Calculated properties

Q: What does r2SCAN give for In-site Cd in Ti3Ir4In in #123 (1 of 4 replaced)?
A: The DOS near EF (about ±0.4 eV) is 0.566 states/eV per atom.

Q: What does optPBE-vdW give for the (10-11) surface of HfV6Sn6 in #191 (12.4 Å thick)?
A: The vacuum work function is 4.50 eV.

Q: What does TPSS give for Al-site In (next to 4 As) in GaAl3P2As2 in #115 (1 of 12 replaced)?
A: The calculated width of the largest electronic gap close to EF is 1.540 eV and the calculated gap between the highest occupied and lowest unoccupied levels is 1.540 eV.

Task: estimate the HSE06 result for the (001) surface of Au8AgIn2 in #71 (17.7 Å thick).
Answer: vacuum work function 4.50 eV

Task: estimate the r2SCAN result for a neutral Zr self-interstitial in Zr4NbN4 in #87 (36-atom supercell, referenced to the pure elements).
Answer: defect formation energy 8.51 eV

Q: What does r2SCAN+D3(BJ) give for a neutral Ti-on-Zr antisite (site 2 of 2) in Hf2Zr2TiS10 in Cm (30-atom cell)?
A: The mean radial displacement of the defect's first coordination shell (positive outward) is -0.101 Å and the maximum host-atom displacement is 0.112 Å.

Task: estimate the LDA result for a neutral Li interstitial in sodium trithiocarbonate in #15 (supercell of 36 atoms).
Answer: calculated width of the largest electronic gap close to EF 1.150 eV and calculated gap between the highest occupied and lowest unoccupied levels 0.000 eV

Task: estimate the PBEsol result for Cs2MoOCl5 in #107 (remark: without LO-TO splitting).
Answer: top zone-centre optical mode 953 1/cm

Q: What does r2SCAN give for vanadium-site Ti (next to 6 Al and 6 V) in V5Al4 in #139 (1 of 15 replaced)?
A: The a-axis length is 8.691 Å, the lattice constant c is 3.395 Å, the doped-site bond distance d_avg, averaged over the 12 nearest neighbours is 2.751 Å and the ΔV/V (per-atom volumes) is 1.011 %.

Q: What does r2SCAN give for Y-site Ta (next to 2 Cu, 3 S and 1 Se) in Y4CuSeS2 in #10 (1 of 16 replaced)?
A: The DOS near EF (about ±0.4 eV) is 0.467 states/eV per atom.

Task: estimate the SevenNet-0 (machine-learned potential) result for Au substituting for Ag in AgBC4N4 in P-43m (1 in 4).
Answer: energy of substitution 0.65 eV

Task: estimate the SevenNet-l3i5 (machine-learned potential) result for the (100) surface of Ti4NbGa3 in #140 (10.1 Å thick).
Answer: γ_surf 1.87 J/m^2